* M'-lutetium tantalate (P2/c), biaxial ε∥ = -1%, (100) plane: mBJ (remark: doubtful) hole conductivity effective mass (directional harmonic mean) 2.529 m_0
* InHO (P-1): HSE06+D3(BJ) calculated band-gap energy 1.08 eV
* orthorhombic Cu₂O₃Sr (Pmmn), at a pressure of 10 GPa: OFR2 DOS near EF (about ±0.4 eV) 0.292 states/eV per atom
* tetragonal Au₆NbPS₈ (P4̄m2): SevenNet-l3i5 (machine-learned potential) (remark: without LO-TO splitting) highest Γ-point phonon frequency 441 1/cm